We ran transition-state theory on RPBE//r²SCAN+rVV10 on the reaction O-Co(iPr-amd)* + NH3 → O-Co(NH2)* + HiPr-amd (co-reactant's ligand exchange; following O-H* + Co(iPr-amd)2 → O-Co(iPr-amd)* + HiPr-amd; the grafted Co is bonded to one O and one OH of the surface; iPr-amd = N,N'-diisopropylacetamidinato) on alpha-cristobalite SiO2 (101) surface, single silanol coverage 4.9 /nm² (1.63 nm² cell) (remark: r2SCAN+rVV10 missed its lab check on barriers; a barrierless path may exist; the reference surface isn't in its lowest form; the reference surface relaxed to a lower form) and found that its lg(k/s⁻¹), adsorbed state → TS, at 400 °C is 8.7. We ran r²SCAN ΔSCF on HSE06 geometries on a Ga atom (bonded to 3 N at 1.86 to 1.88 Å; 2.0 Å from the defect's centre; 4.1 Å into the GaN from the interface at the Ga face (0001) of GaN) at interstitial H (charge +1; 2.2 Å into the GaN from the interface at the Ga face (0001) of GaN) in a stack of Al2O3/GaN(0001) (remark: atoms' shifts narrowly missed their lab check; one small model of the interface; the glass has partly ordered) and found that its Ga 2p core-level shift (CLS) referenced to the same atom in the defect-free cell is 1.16 eV. When the aqueous cleavage of the Si-O bond of Si(OH)3-OB(OH)3⁻ (a cluster model of borosilicate glass) by H3PO4 with H3O⁺ (3 further explicit waters, etchant at 1 mol/L, its parts already together, associative path) is calculated with ωB97M-V/SMD//B3LYP-D4 (remark: this method missed its lab check), the electronic energy ΔE of the prereaction complex referenced to the free reactants is -120.7 kJ/mol, the electronic energy of the first transition state (Si-O bond formation) relative to the separated reactants is -71.9 kJ/mol, the first-intermediate (adduct) electronic energy relative to the free reactants is -77.0 kJ/mol, the electronic energy change from the isolated reactants to transition state 2 (hydrogen transfer) is -65.3 kJ/mol, the electronic energy of the adduct intermediate IM2 with respect to the separated reactants is -82.3 kJ/mol and the relative electronic energy of TS3 (Si-O scission, separated reactants set to zero) is -79.8 kJ/mol. When the gas-phase reaction GaMe(NMe2)2 → GaMe(NMe2) + NMe2 is calculated with a collision-limit estimate on PBE0-D3(BJ) (remark: not checked against measurements), the upper limit of log10 k∞ (k∞ in s⁻¹) at 200 °C is -12.9. We ran DD-r²SCAN on O on C's site next to interstitial H in 4H-SiC (P63mc) (on the quasi-cubic site of C, net spin 0 μB at charge +1 and 1 μB at charge 0, in a metastable form at charge +1) (remark: the carrier changes its orbital on the way; such barriers missed their lab check, and real ones can be far lower) and found that its electron capture barrier from Marcus theory (initial charge state +1) is 0.00 eV. We ran rev-vdW-DF2 on atomic P on the Pd(111) surface (1.7 P atoms/nm², most stable site) and found that its z(P) − z(top atoms of clean surface) is 1.53 angstrom, its shortest d(P–Pd) is 2.22 angstrom and its net charge on phosphorus (Bader partitioning) is 0.38 e. We ran optB86b-vdW on r²SCAN geometries on Sb on Ni's site in NiAl (Pm-3m) (rich limits set by the pure elements or spontaneous vacancies, ignoring other compounds) (remark: not checked against measurements; may not be converged with the cell's size) and found that its Sb impurity formation energy in the Ni-rich limit, referenced to bulk Sb is 4.04 eV and its Sb impurity formation energy in the Al-rich limit, referenced to bulk Sb is 2.98 eV. We ran PBE0-D3(BJ) on r²SCAN+rVV10 geometries on the reaction Si-O + HCl → Si-Cl + H-O of one molecule with one Si-O bond in BPSG oxide with atomic ratios B/Si = 3/14 and P/Si = 2/14 (simulation cell Si28B6P4O75) (at one 1.61 Å bond picked as typical, with the attacked Si bonded to 4 O, and the leaving O to 2 Si at an angle of 150° to the bond) (remark: barely checked against measurements; the glass is a bond-switching model; probably about 0.2 eV too low, to judge by coupled cluster on molecules) and found that its relative TS energy ΔETS (w.r.t. the gas-phase reactant and guest-free glass) is 1.61 eV and its energy barrier relative to the most stable pre-reaction complex at the bond is 1.96 eV. We ran HSE06 on r²SCAN geometries on an O atom (bonded to 1 In, 1 Ga and 2 Zn; 2.92 Å from the defect) at an O vacancy (charge +2; the missing O was bonded to 4 In; nearest metals In at 2.3 Å, In at 2.4 Å, In at 2.4 Å, Zn at 2.8 Å and In at 3.3 Å) in a-InGaZnO (In:Ga:Zn = 1:1:2) (remark: such values missed their lab check; a learned potential made the glass; includes a lasting rearrangement of the glass) and found that its nuclear quadrupole coupling constant C_Q of ¹⁷O is -3.54 MHz. We ran PBEsol ΔSCF on r²SCAN+rVV10 geometries on a C atom (in C4H10AlO; bonded to 3 H and Al) of the adsorbed product of the step Ge-H* + AlMe2(OiPr) → Ge-AlMe(OiPr)* + CH4 on (2×1)-reconstructed Ge(100) surface with each dimer atom capped by one H (coverage 0.78 per nm²) (remark: its lab check passed, but had no case like this; the product may have lower forms) and found that its C 1s core ionization energy (relative to the vacuum level of the surface with no adsorbate, calibrated using one experimental peak) is 288.41 eV. We ran r²SCAN+rVV10//rev-vdW-DF2 on the reaction SiH2I2* → SiHI2* + H* on Si-terminated tetragonal MoSi2(112) precovered with 4.0 N(CH3)2 per nm² (1.24 nm² cell) (remark: the same calculation in rev-vdW-DF2 missed its lab check on clean surfaces' barriers; it binds differently on the clean surface) and found that its transition-state energy relative to that on the clean surface, both referenced to the gas phase is 0.89 eV. When an O vacancy near the interface of amorphous ZrO2 on amorphous SiO2 (4.0 Å into the amorphous ZrO2 from interface 2, at a site bonded to 3 Zr, Fermi level at the VBM of amorphous ZrO2, against O2 molecules) is calculated with DFT-r2SCAN (remark: one site in one model; not checked against measurements), the formation energy of the +1 charge state is 3.40 eV and the formation energy of the 0 charge state is 6.19 eV.